Compound  Symmetry  Case  Method  Remark  Result
orthorhombic Y2Ni2In  Cmmm, orthorhombic  (010) facet, outermost layer In, subsurface Y  r²SCAN  -  work function 4.15 eV
trigonal Mo2SeS3  P3m1, trigonal  -  r2SCAN+rVV10  -  nearest neighbours (Mo–S) 2.40 Å; nearest neighbours (Mo–Se) 2.52 Å
monoclinic Zr(PO4)F  C2/c, monoclinic  S incorporated on the F sublattice (SF)  r2SCAN with HSE06 band edges  further charges may be stable  unpaired electrons (charge +3) 0.00; unpaired electrons (charge +2) 1; unpaired electrons (charge +1) 0.00; unpaired electrons (charge 0) 1; unpaired electrons (charge -1) 0.00
ErMn4Al8  I4/mmm  (110) surface, ending in half a plane of Mn over 2 Al  r²SCAN  -  work function 4.36 eV
orthorhombic Bi3IrO7  Cmcm, orthorhombic  (011) facet, outermost layer O, subsurface 2 O  r²SCAN  -  work function 4.90 eV
AgxCu1−xAlO2 (x = 0.5)  R-3m, rhombohedral  random solid solution  r²SCAN  -  mixing energy 13.7 meV/atom; interaction parameter 0.219 eV per shared site; density 5.75 g/cm³; volume above Vegard's law -0.1 %
orthorhombic YMgInS4  Imma, orthorhombic  Zr incorporated on the Y sublattice (ZrY)  HSE  further charges may be stable  transition level above valence band (+1/0) 1.70 eV; transition level below conduction band (+1/0) 0.02 eV
trigonal AgScP2Se6  P-31c, trigonal  -  r2SCAN+rVV10 with HSE06 band edges  -  p type limit above valence band -0.07 eV
cubic Zn4OS3  P-43m, cubic  (110) facet, outermost layer Zn, subsurface 2 S, from the bulk band edges  HSE  -  ionization potential 7.06 eV
monoclinic Bi2(SO4)3  C2/c, monoclinic  (100) facet, outermost layer O, subsurface O, from the bulk band edges  r²SCAN  -  ionization potential 8.27 eV
α-CaH2  -  Gd incorporated on the Ca sublattice (GdCa)  r2SCAN with HSE06 band edges  -  unpaired electrons outside 4f shells (charge +1) 0.00; unpaired electrons outside 4f shells (charge 0) 1
trigonal BaGaSnH  P3m1, trigonal  Si incorporated on the Ga sublattice (SiGa), host decomposition products as atomic reservoirs  r2SCAN with HSE06 band edges  -  formation energy with Fermi level at valence band top (charge +1) 0.19 eV; formation energy with Fermi level at valence band top (charge 0) 1.00 eV; formation energy with Fermi level at valence band top (charge -1) 1.97 eV
tetragonal ScAu2  I4/mmm, tetragonal  (101) facet, outermost layer Au, subsurface Sc  r²SCAN  -  tensile surface stress averaged over directions 0.7 N/m
monoclinic SI2O6  C2/c, monoclinic  C incorporated on the O sublattice (CO), 8f site at (0.02, 0.36, 0.15)  r2SCAN+rVV10 with HSE06 band edges  further charges may be stable  unpaired electrons (charge 0) 0.00; unpaired electrons (charge -1) 1; unpaired electrons (charge -2) 0.00
rhombohedral Mg2FeNbO6  R3, rhombohedral  (11-20) facet, outermost layer O, subsurface O, O and Mg2FeNb, from the bulk band edges  HSE  -  electron affinity 3.98 eV
Ga2TeSe4  I4/m  Cl on Se's site, in the growth that favours it most  r2SCAN+rVV10 with HSE06 band edges  further charges may be stable  formation energy with Fermi level in mid gap 1.14 eV